Computed values

trigonal F6FeNaSr (space group P3); r2SCAN+U; E_form -3.3 eV per atom
NaBiSn2Te4 (space group Cmmm); r2SCAN+rVV10; E_form -0.5 eV per atom
hexagonal B2Ni3Zr (space group P6/mmm); r2SCAN; E_form -0.5 eV per atom
NaLiTa2O6 (space group P42/nmc); r2SCAN; E_form -2.9 eV per atom
monoclinic Bi2Se3 (space group C2/m); r2SCAN+rVV10; E_form -0.4 eV per atom [measured: Bi2Se3 (R-3m): formation enthalpy = -33.45 kcal/mol (298 K, thermochemical measurement)]
Cs2MgH4 (space group I4/mmm); r2SCAN+rVV10; E_form -0.4 eV per atom
orthorhombic BaNO2Ta (space group Pmc2_1); PBEsol; E_form -2.5 eV per atom
orthorhombic InNaPd2 (space group Cmmm), ISPIN = 1; r2SCAN; E_form -0.4 eV per atom
Zn19Si9O36(SO4) (space group P1); r2SCAN; E_form -2.2 eV per atom
orthorhombic BrHOZn (space group P2_12_12_1); r2SCAN+rVV10; E_form -1.2 eV per atom
orthorhombic F5Li2Y (space group Pmmn); LDA; E_form -3.7 eV per atom
hexagonal Al3Ni2Yb (space group P6/mmm); r2SCAN; E_form -0.6 eV per atom
cubic antiperovskite Ba3OSn; r2SCAN; E_form -1.6 eV per atom
cubic HfRe2Si (space group Fm-3m); r2SCAN; E_form -0.1 eV per atom
hexagonal S2TaTl (space group P6_3/mmc); PBEsol; E_form -0.9 eV per atom
trigonal F2Mg (space group P-31m); r2SCAN; E_form -3.8 eV per atom [measured: F2Mg (sellaite, P42/mnm): formation enthalpy = -1124.2 kJ/mol, or -3.8839 eV/atom (298.15 K)]
cubic Na32O15Pd (space group Im-3m); r2SCAN; E_form -1.2 eV per atom
orthorhombic Al2NiPt2Sr (space group Cmmm); PBE; E_form -0.9 eV per atom
LiTi2WIn2 (space group P4/mmm); r2SCAN; E_form -0.2 eV per atom
hexagonal MoPTe (space group P6_3/mmc); r2SCAN+D4; E_form -0.4 eV per atom
HfWB2 (space group Amm2); PBEsol; E_form -0.7 eV per atom
trigonal Cd2HgS3 (space group P3m1); r2SCAN+rVV10; E_form -0.5 eV per atom
orthorhombic LuPtZn (space group Pnma); PBEsol; E_form -0.9 eV per atom
cubic MgNaPbTl (space group F-43m); r2SCAN; E_form -0.2 eV per atom
rhombohedral Fe2NiO6Ti (space group R3); r2SCAN+U; E_form -2.1 eV per atom
monoclinic Ag2O4SiZn (space group Pc); r2SCAN; E_form -1.6 eV per atom
Ca3Ti2ON4 (space group Immm), no spin; r2SCAN+rVV10; E_form -2.0 eV per atom
ThSnPo (space group I4/mmm); r2SCAN+rVV10; E_form -1.0 eV per atom
monoclinic CaLa2O3Te (space group C2/m); r2SCAN; E_form -3.2 eV per atom
monoclinic P4PdPt (space group P2_1/c); HSE06; E_form -0.7 eV per atom
tetragonal O4Pt2Ra (space group I4_1/a); r2SCAN; E_form -1.3 eV per atom
trigonal I2LaLi (space group P-3m1); r2SCAN+rVV10; E_form -1.3 eV per atom